DFT results

[r²SCAN] low-density a-InGaZnO4 model with ρ = 5.24 g·cm⁻³, O atom (bonded to 2 Ga and 1 Zn; 2.74 Å from the defect) at an O vacancy (charge 0; the missing O was bonded to 2 In and 2 Zn; nearest metals In at 2.1 Å, In at 2.1 Å, Zn at 2.5 Å, Zn at 2.6 Å and Ga at 3.7 Å) (remark: not checked against measurements; a learned potential made the glass; includes a lasting rearrangement of the glass; with the core hole its sign may differ): initial-state contribution to the O 1s binding energy shift from the average over O atoms in the defect-free film = 0.24 eV, O 1s binding energy shift in the initial-state approximation, relative to the same atom without the defect = 0.02 eV